[r²SCAN+rVV10] hydroxylated α-cristobalite SiO2(101) (single silanols, 4.9 OH/nm²), reaction O-Zr(C5H5)(NMe2)2* + NH2 → O-Zr(C5H5)(NMe2)(NMeCH2)* + NH3 (hydrogen abstraction by a radical; following O-H* + ZrCp(NMe2)3 → O-Zr(C5H5)(NMe2)2* + HNMe2; the grafted Zr is bonded to one O of the surface), 1.63 nm² cell: TS bond length of the new N-H bond = 1.49 Å, TS bond length of the scissile C-H bond = 1.21 Å, imaginary wavenumber of the transition state (lower limit) = 478 cm⁻¹